Calculated properties

Formula & Symmetry & Case & Theory & Remark & Result \\
\hline
YScGa4N6 & Cm & +1.2% isotropic strain within the (001) plane & PBE & - & volume per atom 13.3 Å3/atom \\
Co2AlSb & Pmn2_1 & - & r²SCAN+rVV10 & doubtful: it includes the strain energy of another functional's geometry & heat of formation -0.02 eV/atom \\